Computed values

| compound | system | functional | remark | result |
|---|---|---|---|---|
| a-Si3N4 slab terminated by NH2 (4.3 nm⁻²) and NH (4.3 nm⁻²) | reaction N-H* + benzaldehyde → N-(benzaldehyde·H)*, 1.16 nm² of surface per supercell | optB88-vdW//r²SCAN+rVV10 | r2SCAN+rVV10 missed its lab check on barriers; its edge-sharing tetrahedra may be unusually reactive; one patch of a glass that a learned potential made; the slab has a lower form | energy barrier with respect to the adsorbed state 1.10 eV; E_TS − E(separated reactants) 0.21 eV |
| bare amorphous Al2O3 surface | ligand transfer O* + Hacac → O-H* + acac*, which hands acac to a top Al atom (originally bonded to 3 O), periodic surface cell, 1.11 nm² in area | r²SCAN+rVV10 | not checked against measurements; no saddle was found; one patch of a glass that a learned potential made; the barrier from the intact adsorbed state is unknown | energy barrier from the start of the reaction path 0.00 eV |
| vicinal 4H-SiC(000-1) surface with bilayer steps and H termination | reaction Al(CH3)3(g) + H* → Al(CH3)2* + CH4(g) (exchange with a surface group; the two bonds swap partners) at a surface Si atom at a step's edge, slab model with a 2.62 nm² lateral cell | ωB97M-V//r²SCAN+rVV10 | not checked against measurements | activation energy with respect to the adsorbed reactant 2.10 eV; saddle-point energy relative to the separated reactants 1.34 eV; barrier for the back reaction of the adsorbed products 1.65 eV; overall barrier height, largest energy difference between any state and a later, higher one, counting desorption 2.10 eV |
| 2×1-reconstructed Si(001) with all other surface sites terminated by Cl | reaction GeH3Cl(g) → GeH3* + Cl* (dissociative adsorption) at the two atoms of one dimer (bare Si and bare Si), simulation box cross-sectional area: 2.36 nm2 | RPBE//r²SCAN+rVV10 | r2SCAN+rVV10 missed its lab check on barriers | ΔE‡ relative to the adsorbed reactants 0.14 eV; relative energy of the TS (separated reactants = 0) -0.03 eV; activation barrier for the reverse reaction 1.80 eV |
| a-InGaZnO4 (6.9 OH/nm²) | reaction O-H* + HfCl4 → O-HfCl3* + HCl, 1.16 nm² of surface per supercell | HSE06-D3(BJ)//r²SCAN+rVV10 | r2SCAN+rVV10 missed its lab check on barriers; includes a rearrangement of the surface; one patch of a glass that a learned potential made; the adsorbed molecule has a nearly broken bond; the slab has a lower form | energy barrier with respect to the adsorbed state 1.54 eV |
| α-cristobalite SiO2(101) with 4.9 single silanols per nm² | etch step (*O)3Ge(OH) + HF(g) → (*O)3GeF + H2O(g) (HF replacing OH; Ge in place of the reacting Si atom), 1.63 nm² cell | HSE06-D3(BJ)//r²SCAN+rVV10 with a CCSD(T) cluster correction | r2SCAN+rVV10 missed its lab check on barriers | reaction barrier measured from the adsorbed initial state 1.13 eV; relative TS energy (separated reactants = 0) 0.56 eV; transition-state energy relative to the adsorbed products 1.32 eV |
| W (110), bare | reaction AcOH → OAc* + H* (by O-H scission; AcOH = acetic acid), 1.13 nm² of surface per supercell | RPBE//r²SCAN+rVV10 | r2SCAN+rVV10 missed its lab check on barriers; the adsorbed molecule has a nearly broken bond | energy barrier with respect to the adsorbed state 0.38 eV |
| Cu2O(100) surface bearing 5.6 bridging OH groups per nm², representing the native oxide of copper | reaction O-H* + Hf(MeCp)2Me(OMe) → O-Hf(MeCp)2(OMe)* + CH4 (Hf(MeCp)2Me(OMe) = methoxo(methyl)bis(methylcyclopentadienyl)hafnium), 1.43 nm² of surface per supercell | rev-vdW-DF2//r²SCAN+rVV10 | r2SCAN+rVV10 missed its lab check on barriers | energy barrier with respect to the adsorbed state 0.99 eV; E_TS − E(separated reactants) 0.06 eV |
| H-terminated Si0.75Ge0.25(001)-(2×1) apart from the reaction site | reaction Cl* + H* → HCl(g) (recombinative desorption) at neighbouring atoms of two dimers in one row (Si-Cl and Si-H), slab model with a 2.41 nm² lateral cell | HSE06-D3(BJ)//r²SCAN+rVV10 with a CCSD(T) cluster correction | r2SCAN+rVV10 missed its lab check on barriers; a lower path may exist; one random arrangement of the alloy; the saddle may be that of another motion | E_a 3.26 eV; barrier for the back reaction of the adsorbed products 0.05 eV; overall barrier height, largest energy difference between any state and a later, higher one, counting desorption 3.26 eV |
| 2×1-reconstructed Si(001), otherwise H-terminated | reaction Ge2H6(g) → GeH3* + GeH3* (dissociative adsorption; GeH3 goes to the Si atom and GeH3 to the Ge atom) at the two atoms of one dimer (bare Si and bare Ge), slab model with a 2.36 nm² lateral cell | r²SCAN+rVV10 | this method missed its lab check on barriers; a lower path may exist | activation energy with respect to the adsorbed reactant 0.74 eV; saddle-point energy relative to the separated reactants 0.19 eV; energetic span δE, max(E_j − E_i) with state j after state i 0.74 eV |
| Cu (111), bare | reaction SiMe3Cl → C3H8ClSi* + H* (by C-H scission; SiMe3Cl = chlorotrimethylsilane), 0.88 nm² of surface per supercell | optB88-vdW//r²SCAN+rVV10 | r2SCAN+rVV10 missed its lab check on barriers | energy barrier with respect to the adsorbed state 1.56 eV; E_TS − E(separated reactants) 1.02 eV |
| clean (100)-oriented TiN surface | reaction Mo(PhEt)2 → Mo(PhEt)* + PhEt* (Mo(PhEt)2 = bis(ethylbenzene)molybdenum) at a full inhibitor layer of ethanol (bound by EtOH → C2H5O* + ½ H2; 6.7 per nm²), 1.78 nm² of surface per supercell | optB88-vdW//r²SCAN+rVV10 | not checked against measurements; a structure isn't fully relaxed; a surface atom is drawn up, over an unknown barrier; from a constrained structure, not a true saddle; its electronic state is in doubt | energy barrier with respect to the adsorbed state 8.31 eV |
| bare Ru(0001) | reaction HfCp(NMe2)3 → Hf(C5H5)(NMe2)2* + NMe2* (HfCp(NMe2)3 = (cyclopentadienyl)tris(dimethylamido)hafnium), 1.01 nm² cell | optB88-vdW//r²SCAN+rVV10 | r2SCAN+rVV10 missed its lab check on barriers; crowded by its periodic images | energy barrier with respect to the adsorbed state 0.94 eV; E_TS − E(separated reactants) -1.71 eV |
| Mo (110), bare | reaction Ta(NMe2)5 → TaC8H24N4* + C2H6N* (Ta(NMe2)5 = pentakis(dimethylamido)tantalum), 1.12 nm² of surface per supercell | optB88-vdW//r²SCAN+rVV10 | r2SCAN+rVV10 missed its lab check on barriers; the adsorbed molecule has a nearly broken bond; the saddle may be that of another motion | energy barrier with respect to the adsorbed state 0.95 eV |
| clean (110)-oriented NiAl surface | reaction MoO2Cl2 → MoOCl2* + O*, 0.92 nm² of surface per supercell | r²SCAN+rVV10 | this method missed its lab check on barriers; a structure isn't fully relaxed; other bonds change too | energy barrier with respect to the adsorbed state 0.60 eV |
| AlN(10-10), with one OH on each top Al and one H on each top N | etch step *Al + *OH + HF(g) → *Al-F + H2O(g) (HF turning OH into H2O), 0.93 nm² cell | rev-vdW-DF2//r²SCAN+rVV10 | not checked against measurements; the surface is metastable, as it has a lower form | reaction barrier measured from the adsorbed initial state 0.30 eV; relative TS energy (separated reactants = 0) -0.44 eV; transition-state energy relative to the adsorbed products 0.36 eV; overall activation barrier including desorption (largest uphill energy difference from any state to a later one) 0.39 eV |
| hydroxyl-covered β-Ga2O3(010) surface bearing 5.8 terminal and 5.8 bridging OH groups nm⁻² | reaction O-H* + SnCl4 → O-SnCl3* + HCl (first ligand exchange), slab model with a 1.37 nm² lateral cell | ωB97M-V//r²SCAN+rVV10 | r2SCAN+rVV10 missed its lab check on barriers; the saddle covers only part of the step | activation energy with respect to the adsorbed reactant 1.38 eV; saddle-point energy relative to the separated reactants -0.43 eV; barrier for the back reaction of the adsorbed products 0.14 eV; overall barrier height, largest energy difference between any state and a later, higher one, counting desorption 1.38 eV |
| clean Si(001)-2×1 with a single Sb atom at the nearest non-bonded equivalent surface site | reaction Si2H6(g) → Si2H5* + H* (dissociative adsorption) at the two atoms of one dimer (bare Si and bare Si), slab model with a 2.36 nm² lateral cell | HSE06-D3(BJ)//r²SCAN+rVV10 | r2SCAN+rVV10 missed its lab check on barriers | activation energy with respect to the adsorbed reactant 0.18 eV; saddle-point energy relative to the separated reactants -0.60 eV; activation energy of the reverse reaction 2.18 eV; energetic span δE, max(E_j − E_i) with state j after state i 0.18 eV |
| otherwise clean InP(001)-2×4 with mixed dimers | reaction AsH3(g) + CH3* → AsH2* + CH4(g) (exchange with a surface group; the molecule's H atom bonds to the surface group's C atom, and the rest of the molecule stays on the surface) at a surface In atom, a neighbouring P bears H, 2.77 nm² cell | HSE06-D3(BJ)//r²SCAN+rVV10 | not checked against measurements | activation energy with respect to the adsorbed reactant 1.28 eV; saddle-point energy relative to the separated reactants 0.86 eV; barrier for the back reaction of the adsorbed products 2.26 eV; overall barrier height, largest energy difference between any state and a later, higher one, counting desorption 1.28 eV |
| ZnF2(110) | ligand transfer F* + SiCl2(CH3)2 → Cl* + SiFCl(CH3)2, which hands Cl to a top Zn atom (originally bonded to 5 F), 1.65 nm² cell | HSE06-D3(BJ)//r²SCAN+rVV10 | r2SCAN+rVV10 missed its lab check on barriers | reaction barrier with respect to the adsorbed reactant 0.87 eV; transition-state energy vs. reactants at infinite separation -0.18 eV; E_TS − E_products(ads) 0.79 eV; maximum energy climb along the path through desorption, from any state to a later one 0.87 eV |
| aminated monoclinic HfO2(001), with 3.8 bridging NH2 and 3.8 bridging OH per nm² | reaction N-H* + Hf(NMe2)4 → N-Hf(NMe2)3* + HNMe2 (first ligand exchange), slab model with a 1.06 nm² lateral cell | HSE06-D3(BJ)//r²SCAN+rVV10 | r2SCAN+rVV10 missed its lab check on barriers | activation energy with respect to the adsorbed reactant 0.61 eV; saddle-point energy relative to the separated reactants -1.06 eV; barrier for the back reaction of the adsorbed products 0.71 eV; overall barrier height, largest energy difference between any state and a later, higher one, counting desorption 0.61 eV |
| Ir(111) with 1.0 Cl/nm² on the terrace | etch step *IrCl3 + *Cl → IrCl4(g) (the Ir is an adatom, and takes Cl from the terrace), periodic surface cell, 1.02 nm² in area | r²SCAN+rVV10 | not checked against measurements | E_a 0.58 eV; E_TS − E_products(ads) 0.67 eV |
| hydrogen-terminated germanium (110) with one Ge-H bond per top-layer atom | etch step (*Ge)(*GeH)2GeH + H2O(g) → (*Ge)(*GeH)2Ge(OH) + H2(g) (H2O replacing H), simulation box with 1.36 nm² in-plane area | rev-vdW-DF2//r²SCAN+rVV10 | r2SCAN+rVV10 missed its lab check on barriers | reaction barrier measured from the adsorbed initial state 1.64 eV; relative TS energy (separated reactants = 0) 1.51 eV; transition-state energy relative to the adsorbed products 1.66 eV; overall activation barrier including desorption (largest uphill energy difference from any state to a later one) 1.64 eV |
| 2×1-reconstructed Si(001), otherwise H-terminated | reaction SiHCl3(g) → SiHCl2* + Cl* (dissociative adsorption; SiHCl2 goes to the Si atom and Cl to the Ga atom) at the two atoms of one dimer (bare Si and bare Ga), slab model with a 2.36 nm² lateral cell | r²SCAN+rVV10 | this method missed its lab check on barriers | activation energy with respect to the adsorbed reactant 0.50 eV; saddle-point energy relative to the separated reactants 0.06 eV; activation energy of the reverse reaction 1.44 eV; energetic span δE, max(E_j − E_i) with state j after state i 0.50 eV |